Calculated properties

crystal	symmetry	case	method	distance between N and its nearest neighbor Se in the +1 charge state [angstrom]	distance between N and its nearest neighbor Se in the 0 charge state [angstrom]	distance between N and its nearest neighbor Zn in the -1 charge state [angstrom]
MgZn3Se4	P-43m, #215	N interstitial, alloy with an ordered atomic arrangement	HSE	1.73	1.83	1.94